First-principles data

N at the O position neighboring F at the O position in hexagonal lanthana (charge -1, spin 1/2, on the O site with 6 La at a mean 2.73 Å and the O site with 4 La at a mean 2.39 Å, about Cs symmetry, nucleus: La with 7 O at 2.31 to 2.77 Å, 3.96 Å from the atom with the most spin) was studied in r2SCAN on HSE06 geometries (remark: hardly checked against measurements for such a metal; this charge is never the stable one; the defect's images may have set the spin's place; the orbital term is left out, and may be large; the isotropic part lacks core polarization), where its isotropic ¹³⁹La hyperfine coupling a equals 13.6 MHz and its axial ¹³⁹La hyperfine coupling b (A∥ = a + 2b) equals 0.28 MHz.